Calculated properties

| crystal | space group | case | theory | remark | A(⁹¹Zr) principal value (smallest in magnitude) [MHz] | A(⁹¹Zr) principal value (middle in magnitude) [MHz] | ⁹¹Zr hyperfine interaction tensor eigenvalue of greatest magnitude [MHz] |
|---|---|---|---|---|---|---|---|
| baddeleyite (zirconia) | - | complex formed by a niobium atom occupying a zirconium lattice site and an oxygen vacancy, charge 0, spin 1/2, on the O site with 4 Zr at a mean 2.21 Å, about C1 symmetry, nucleus: Zr with 6 O at 2.03 to 2.31 Å, 3.35 Å from the atom with the most spin | HSE | hardly checked against measurements for such a metal; the isotropic part is numerically unsure by about 3 MHz; the isotropic part lacks core polarization | 6.65 | 7.45 | 11.8 |
| HfZrO4 (HZO) | Pc, No. 7 | complex formed by a fluorine atom occupying an oxygen lattice site and a fluorine atom occupying an oxygen lattice site, polar orthorhombic phase, Hf and Zr in alternate (001) planes, charge +1, spin 1/2, on the O site with 1 Hf and 2 Zr at a mean 2.11 Å and the O site with 2 Hf and 1 Zr at a mean 2.11 Å, about C1 symmetry, nucleus: Zr with 7 O at 2.03 to 2.30 Å, 3.47 Å from the atom with the most spin | HSE | hardly checked against measurements for such a metal; this charge is never the stable one; much of the isotropic part may be the PAW potential's error; the isotropic part is numerically unsure by about 3 MHz; the orbital term is left out, and may be large; the isotropic part lacks core polarization | -5.78 | -7.22 | -8.14 |